First-principles data

## K2SnBr4 [C2/m], (100) surface, 12.4 Å film
HSE06 results
calculated band gap: 3.6 eV

## TlCu₃Se₂(100) [No. 12], d_slab = 13.8 Å
HSE06 results
calculated band gap: 0.9 eV

## trirutile ZnTa₂O₆(100), d_slab = 7.1 Å
HSE06 results
calculated band gap: 4.8 eV
lab value: bulk ZnTa2O6 (Pbcn): band gap 4.36 eV

## W2P3 [C2/m], (001) surface, 7.6 Å film
HSE06 results
calculated band gap: 0.0 eV

## Mo₃Ge₂Si₄ [No. 139]
HSE06 results
calculated band gap: 0.0 eV

## Ba₅Mg(100) [No. 12], d_slab = 13.6 Å
HSE06 results
calculated band gap: 0.0 eV

## NbMo2Se4Te2 [Cm]
HSE06+D3(BJ) results
calculated band gap: 0.0 eV

## MoPt₄(110) [No. 139], d_slab = 5.8 Å
HSE06 results
calculated band gap: 0.0 eV

## ScFeSi [P4/nmm], (100) surface, 5.8 Å film
HSE12s results
calculated band gap: 0.0 eV

## Pb3CdSeTe3 [Amm2]
r²SCAN results
calculated band gap: 0.3 eV

## Sc3RhGa3Si2 [P-62m], (10-10) surface, 11.3 Å film
HSE06 results
calculated band gap: 0.0 eV

## IrNiSi₄(112̄0) [No. 166], d_slab = 7.8 Å
rev-vdW-DF2 results
calculated band gap: 0.0 eV

## TiMoSi [P-62m], (10-10) surface, 17.8 Å film
HSE06 results
calculated band gap: 0.0 eV

## LaRhAsO(100) [No. 129], d_slab = 6.1 Å
PBEsol+DMFT results
calculated band gap: 0.0 eV

## VWB₄ [No. 47]
HSE06 results
calculated band gap: 0.0 eV

## InNiF₆(101̄0) [No. 148], d_slab = 7.3 Å
HSE06 results
remark: doubtful: the cells may be in different spin or electronic states, so their differences needn't come from the stated change
calculated band gap: 2.8 eV